Within DFT-HSE06, Pt on Ga's site in InGaZnO4 [P2/m] (with its cations ordered, in its lowest form at each charge) (remark: not checked against measurements) is found to have a relaxation volume (charge 0) of 6.1 Å³.

F_i in molybdenum (Mo) [#229] (F at its preferred site, with 4 Mo in its coordination shell) was studied in DFT-r2SCAN (remark: rough, from a coarse k-mesh), where its relaxation volume equals 11.5 Å³.